Task: estimate the transition-state theory on PBEsol result for a single Sn adatom at a B step (with a triangular microfacet) of Ti(0001) (remark: the same calculation in r2SCAN+rVV10 missed its lab check on barriers; the adatom is metastable, as it's lower once it enters or rearranges the surface; the program warned about an electronic state).
Answer: terrace hopping rate per path at 25 °C 1.2e+10 s⁻¹ and terrace hopping rate per path at 100 °C 3.2e+10 s⁻¹

Task: estimate the HSE06 on r2SCAN geometries result for an O atom (bonded to 3 Ga at 1.80 to 1.91 Å) in gallium zinc oxide (amorphous, 5 Ga per 1 Zn) (pristine, quenched model 3) (remark: such values missed their lab check; a learned potential made the glass).
Answer: C_Q(¹⁷O) 5.54 MHz

Q: What does HSE06 give for Fe migration by the vacancy mechanism in θ-Al2O3 [C2/m] (path: the lowest for long-range travel along one line, on Al's site, paired with a vacancy of Al, charge -3) (remark: not checked against measurements)?
A: The E_m is 2.49 eV.

Task: estimate the r2SCAN+rVV10//rev-vdW-DF2 result for Al(CH3)3 adsorbed on Al-terminated RuAl(100) precovered with 1.9 chd per nm² (1.61 nm² cell, chd: 1,3-cyclohexadiene) (remark: the same calculation in rev-vdW-DF2 missed its lab check on clean surfaces).
Answer: surface binding energy of the adsorbate, E_b (negative if bound) -1.78 eV

Q: What does LAK on r2SCAN geometries give for an O atom (bonded to 1 Ga and 2 Zn; 2.68 Å from the defect) at an O vacancy holding one H (charge -1; as H on metal; the missing O was bonded to 4 Zn; nearest metals Zn at 1.6 Å, Zn at 1.8 Å, Zn at 1.8 Å, Zn at 2.3 Å and Zn at 3.1 Å) in amorphous mixed oxide of indium, gallium and zinc in the atomic proportions 1:3:6 (remark: such values missed their lab check; a learned potential made the glass; metals trap two of the electrons, and in HSE06 such forms are almost never as stable as charge +1)?
A: The C_Q(¹⁷O) is 3.32 MHz.

Task: estimate the RPBE//rev-vdW-DF2 result for CH3CH(CH2)CH3 ligand loss from Al(CH3CH(CH2)CH3)Cl* to give AlCl* and CH3CH(CH2)CH3* on the Al-terminated (100) surface of NiAl (remark: the saddle has no imaginary mode on a rigid slab; the barrier may be too low, as DFT didn't follow the whole path).
Answer: E_a from the adsorbed reactant 0.43 eV

Task: estimate the r2SCAN (VASP) result for C-site O at the (111) ISF in carbon [Fd-3m] (charge q = 0, vs. the same site in the bulk crystal) (remark: not checked against measurements).
Answer: relative energy of the site with local hexagonal stacking at a distance of 0.3 Å from the middle of the fault -1.045 eV, relative energy of the site with local hexagonal stacking at a distance of 1.8 Å from the middle of the fault -0.774 eV, E_site at d = 2.3 Å from the fault center (cubic layer) -0.194 eV, E_site at d = 3.9 Å from the fault center (cubic layer) 0.047 eV and E_site at d = 10.1 Å from the fault center (cubic layer) 0.000 eV

Q: What does r2SCAN give for an O atom (bonded to 2 In and 1 Ga; 3.92 Å from the defect) at an O vacancy (charge +2; the missing O was bonded to 2 In and 1 Ga; nearest metals In at 1.6 Å, Ga at 2.6 Å, In at 2.6 Å, Ga at 3.1 Å and Ga at 3.6 Å) in indium gallium oxide (amorphous, 1 In per 2 Ga) (remark: not checked against measurements; a learned potential made the glass; includes a lasting rearrangement of the glass; without the cell's charged background, about 0.2 eV higher per unit of positive charge; with the core hole its sign may differ)?
A: The initial-state O 1s core-level binding energy shift relative to the O average in the defect-free film is -0.68 eV and the defect-induced initial-state shift in the O 1s binding energy of the same atom is -0.23 eV.

Task: estimate the HSE06 result for the Zn_Al–Ca_Al pair in wurtzite aluminum nitride (charge 0, spin 1, about C1 symmetry, nucleus: Ca with 5 N at 2.17 to 2.82 Å, part of the defect, 2.23 Å from the atom with the most spin) (remark: the isotropic part lacks core polarization).
Answer: smallest-magnitude principal value of the ⁴³Ca hyperfine tensor -11.8 MHz, intermediate-magnitude principal value of the ⁴³Ca hyperfine tensor -17.5 MHz and Ca-43 hyperfine principal value with the largest modulus -25.0 MHz

Q: What does r2SCAN give for a Zn atom (bonded to 5 O; 3.18 Å from the defect) at an O vacancy holding one H (charge +1; as H on metal; the missing O was bonded to 2 In and 1 Ga; nearest metals In at 2.1 Å, In at 2.3 Å, Ga at 2.7 Å, Zn at 3.0 Å and Ga at 3.2 Å) in amorphous mixed oxide of indium, gallium and zinc in the atomic proportions 2:1:3 (remark: not checked against measurements; a learned potential made the glass; includes a lasting rearrangement of the glass; without the cell's charged background, about 0.2 eV higher per unit of positive charge; with the core hole its sign may differ)?
A: The initial-state Zn 1s core-level binding energy shift relative to the Zn average in the defect-free film is -0.06 eV and the defect-induced initial-state shift in the Zn 1s binding energy of the same atom is 0.12 eV.

Task: estimate the r2SCAN+rVV10//rev-vdW-DF2 result for the reaction Ta(N(CH3)2)4(NH)* + H* → Ta(N(CH3)2)3(NH)* + HN(CH3)2* on N-terminated ε-TaN(10-11) (remark: the same calculation in rev-vdW-DF2 missed its lab check).
Answer: activation energy relative to the separately adsorbed reactants 2.39 eV

Task: estimate the r2SCAN result for the v_Se–v_Se pair in zincblende zinc selenide [F-43m] (global-minimum configuration found for each charge state) (remark: not checked against measurements).
Answer: (2+/0) defect level above the top of the valence band 1.04 eV, dε(+2/0)/dP, referenced to the VBM -92 meV/GPa and shift per unit pressure of the (+2/0) trap depth measured from the conduction band edge, E_C − E_T 158 meV/GPa